Calculated properties

diamond cubic Si (space group Fd-3m), Ge on Si's site next to interstitial Fe, charge +1, spin 3/2, about Cs symmetry, nucleus: Si with 4 Si at 2.35 to 2.39 Å and 1 Fe at 2.78 Å, 2.78 Å from the atom with the most spin, mean of 2 alike
functional: r²SCAN on HSE06 geometries
remark: the isotropic part lacks core polarization
isotropic ²⁹Si hyperfine coupling a: -3.78 MHz
axial ²⁹Si hyperfine coupling b (A∥ = a + 2b): 0.89 MHz